free-standing 2H-MoTe2 monolayer with N replacing one Te atom and a neighbouring Te atom missing from the same plane / rev-vdW-DF2 (remark: not checked against measurements) / E^f[D^0] with N2 gas and solid Te as reservoirs 2.99 eV
zinc-blende boron phosphide (space group F-43m), Sn substituting for B, q = +1, defect density 1×10²⁰ cm⁻³, without phonon-carrier scattering / r2SCAN + T-matrix and Boltzmann transport (remark: this method missed its lab check on dopants that give free carriers) / kL (T = 200 K) 196 W/m-K / kL (T = 400 K) 109 W/m-K / kL (T = 600 K) 81.1 W/m-K
aqueous [Sn(C3H4N2)(OH)(H2O)]⁺, trigonal pyramidal, singlet, ligand bound by 1 ring N, protonated at ring N; ligand, in any protonation state: imidazole / B3LYP-D4/C-PCM with 12 explicit outer waters / mean tin–ring nitrogen bond length 2.282 angstrom / mean bond length ⟨Sn–OH⟩ 2.104 angstrom / mean tin–oxygen distance for inner-sphere water ligands 2.246 angstrom / number of hydrogen bonds donated to outer-sphere water molecules 4 / number of hydrogen bonds accepted from outer-sphere water molecules 2
amorphous oxide of In and Zn in the atomic ratio 2:1, In atom (neighbours O at 2.06, 2.10, 2.11, 2.12 and 2.17 Å; nearest metal Zn at 3.05 Å; 4.15 Å from the defect) at an O vacancy holding two H (charge +1; as two H on metals; the missing O was bonded to 3 In and 1 Zn; nearest metals In at 2.2 Å, In at 2.2 Å, In at 2.5 Å, Zn at 2.6 Å and In at 3.3 Å) / HSE06 on r2SCAN geometries (remark: a learned potential made the glass; the structure isn't a minimum in HSE06; this form is never the stable one in HSE06) / s-orbital spin population in the atom's PAW sphere -0.002 electrons / p component of the local spin magnetization in the PAW sphere -0.001 electrons / l = 2 spin population in the atom's PAW augmentation sphere 0.002 electrons
cluster of 4 Ag atoms on adsorbate-free Ge(100) in the p(2×2) buckled-dimer reconstruction, unreacted adsorbed state / rev-vdW-DF2 (remark: the same calculation in r2SCAN+rVV10 missed its lab check; may include a change of the surface itself; an atom lies within the surface) / energy of the heaped or upright form less the flat-lying form 0.56 eV
HfCp2Cl2 adsorbed on Si(100)-(2×1), with one OH and one H on each dimer, and every OH on the same side of the row, coverage 0.85 per nm², intact / RPBE-D3//r2SCAN+rVV10 (remark: not checked against measurements) / energy of adsorption, negative when adsorption is favorable -0.76 eV
Ag_2/α-cristobalite SiO2(101) with 4.9 single Si–OH groups per nm², minimum-energy piled-up or vertical arrangement / r2SCAN+rVV10 / closest Ag···Ag contact within the cluster 2.53 angstrom / nearest-neighbor distance to a surface O atom 2.30 angstrom / cluster charge by Bader (QTAIM) partitioning 0.08 e / net spin magnetisation of the cluster by Hirshfeld partitioning 0.0 μB / cluster/support interaction energy with the isolated cluster kept at its adsorbed geometry (positive for attraction) 0.95 eV
bare Pt(111) surface, reaction HfCl4 → HfCl3* + Cl* at a full inhibitor layer of trimethoxy(propyl)silane (bound by Si(nPr)(OMe)3 → SiC6H15O3* + ½ H2; 1.8 per nm²), A = 1.67 nm² per cell / r2SCAN+rVV10 (remark: not checked against measurements) / ΔE_rxn (separated reactants → adsorbed products) -1.32 eV
SiClOCH3* → CH3O* + SiCl* on Si-terminated TaSi2(10-12) / rev-vdW-DF2 (remark: not checked against measurements) / ΔEr (each adsorbed species calculated separately) -0.47 eV
polar orthorhombic (Pca21) Hf0.5Zr0.5O2 with Er on 18.8% of the cation sites and compensating vacancies on 4.69% of the O sites, stress-free, one quasi-random Hf13Zr13Er6O61 cell, single domain, axis 1 the long one and 3 along the polarization as counted from fluorite / r2SCAN+rVV10 (remark: not checked against measurements; the polar phase is strongly distorted; a more distorted form of the stress-free polar phase is lower; functionals disagree widely) / piezoelectric stress constant e33 -0.61 C/m2
gas-phase reaction BCl2(OiPr) → BHCl2 + Me2CO / PBE0-D3(BJ) (remark: not checked against measurements) / one-step enthalpic barrier at 298 K 202.2 kJ mol⁻¹ / entropy change from reactants to transition state at 298 K and 1 bar, one step 3 J/(mol K)
reaction 1/2 [RhCl(PF3)2]2(g) + 1/3 AlH3(N(CH3)3)(g) → Rh(s) + 1/3 AlCl3(g) + 1/3 N(CH3)3(g) + 2 PF3(g) + 1/2 H2(g) / RPBE//rev-vdW-DF2 (remark: this method missed its lab check, putting depositions too far uphill) / ΔE_elec of reaction -0.12 eV / free energy of reaction, ΔGr, at 200 °C and a partial pressure of 1 bar for each gas -2.00 eV / free energy of reaction, ΔGr, at 300 °C and a partial pressure of 1 bar for each gas -2.35 eV / free energy of reaction, ΔGr, at 400 °C and a partial pressure of 1 bar for each gas -2.70 eV
surface reaction SiClF3* → SiClF2* + F* on the Ni-terminated δ-Ni2Si(100) surface (axes b < a < c) / harmonic transition-state theory on RPBE//rev-vdW-DF2 (remark: DFT didn't follow the whole path; the reactant is unbound in this method, so this means little) / log10 of the forward rate constant in s⁻¹ at 200 °C 1.2 / log10 of the forward rate constant in s⁻¹ at 300 °C 3.1 / log10 of the forward rate constant in s⁻¹ at 400 °C 4.4
amorphous HfO2 with 6.7 OH per nm², bis(ethylcyclopentadienyl)ruthenium adsorbed on a full inhibitor layer of bis(dimethylamino)dimethylsilane (bound by SiMe2(NMe2)2 + H* → SiC4H12N* + C2H7N; 1.7 per nm²), less one molecule per cell,, 1.19 nm² cell / r2SCAN+rVV10 (remark: one patch of a glass that a learned potential made) / net Bader charge of the adsorbed molecule 0.01 e
wurtzite ZnO (space group P63mc), Mg on Zn's site next to a vacancy of Zn, charge -1, spin 1/2, about Cs symmetry, nucleus: Zn with 4 O at 1.93 to 2.00 Å, 2.0 Å from the atom with the most spin, mean of 2 alike / PBEsol on HSE06 geometries / zinc-67 nuclear quadrupole coupling constant (NQCC) 12.4 MHz / net unpaired spin inside the atomic Voronoi polyhedron 0.011 electrons
aqueous cleavage of the Ge-H bond of GeH(GeH3)2-H (a cluster model of germanium) by HF with HCl, 3 additional explicit water molecules, 1 M preassociated etchant, direct pathway without adduct formation / r2SCAN-D4/SMD//B3LYP-D4 (remark: this method missed its lab check; the change with temperature is unreliable; ωB97M-V's barriers for Ge and SiGe are far above those from measured etch rates) / log10 of the pseudo-first-order Eyring rate constant per bond in s⁻¹ at 80 °C and 1 mol/L preassociated etchant -4.5
Ta4N3 (space group I4/mmm), an ordered alloy / r2SCAN / average Bader charge of Ta 1.41 e / average Bader charge of N -1.89 e
a-Si3N4 slab terminated by NH2 (4.3 nm⁻²) and NH (4.3 nm⁻²), reaction N-H* + HfCp2Cl2 → N-Hf(C5H5)2Cl* + HCl (HfCp2Cl2 = dichlorobis(cyclopentadienyl)hafnium) at a full inhibitor layer of acetylacetone (enol) (bound by Hacac + NH2* → C5H7O2* + NH3; 3.4 per nm²), A = 1.16 nm² per cell / optB88-vdW//r2SCAN+rVV10 (remark: not checked against measurements; from a constrained structure, not a true saddle; its edge-sharing tetrahedra may be unusually reactive; one patch of a glass that a learned potential made; the slab has a lower form) / ETS − E(separated reactants) 8.08 eV / reaction barrier from the adsorbed state 9.03 eV / ETS(inhibited) − ETS(uninhibited), each at its best site 8.21 eV
gaseous CH2CH2CHO / ωB97M-V//ωB97X-D3(BJ) (remark: not checked against measurements; DFT may falsely share the charge between the ion's pieces) / adiabatic ionization energy (the cation is much stretched) 8.08 eV
polar o-phase (Pca21) ZrO2 (001) film with 2 layers of metal ions and vacuum on both sides, c as polar axis, positive polar surface functionalized with OH⁻ and negative one with H⁺, areal density 1 per 27 Å² each / r2SCAN+rVV10 (remark: not checked against measurements; it may have no barrier to the lower form; only metastable) / mid-film polar off-centering as a proportion of bulk, measured along the bulk off-centering direction 116 % / magnitude of the in-plane cation–anion polar displacement at the film center 0.075 angstrom / polar displacement Δz (cation minus anion) in the central layers of the slab, toward the positive surface 0.335 angstrom
pair of neutral N and Tc atoms in vacuum, most stable electronic state found, E = 0 for the dissociated atoms / scalar-relativistic LDA (remark: not checked against measurements) / two-body interaction energy at 1 Å separation 26.47 eV / two-body interaction energy at 1.1 Å separation 10.97 eV / two-body interaction energy at 1.2 Å separation 1.903 eV / two-body interaction energy at 1.3 Å separation -3.246 eV / two-body interaction energy at 1.4 Å separation -5.970 eV
the (101)[010] symmetric tilt grain boundary in β-Sn / r2SCAN (remark: this method missed its lab check; r2SCAN puts another bulk phase lower; sensitive to the k-points) / GB energy 0.082 J/m2 / grain boundary expansion (excess volume per unit area) 0.13 angstrom
non-crystalline InGaZnO4, 24 In atoms, pristine structure from quench run 5 / r2SCAN (remark: not checked against measurements; a learned potential made the glass) / site-averaged In 1s binding energy shift ΔEB neglecting final-state effects for the 12 atoms with a first coordination shell of 5 O, relative to the overall In average -0.01 eV / site-averaged In 1s binding energy shift ΔEB neglecting final-state effects for the 11 atoms with a first coordination shell of 6 O, relative to the overall In average 0.00 eV
electron-impact fragmentation of MoO2S gas into the cation MoO2⁺ and the atomic anion S⁻ / B2GP-PLYP-D3(BJ)//ωB97X-D3(BJ) (remark: not checked against measurements; spin-contaminated) / thermochemical threshold at 0 K 11.08 eV